Calculated properties

Al₂NiPt(110) slab [Fm-3m, No. 225], 10.5 Å slab; MS0 (remark: doubtful: it includes the strain energy of another functional's geometry); surface formation energy: 1.57 J/m2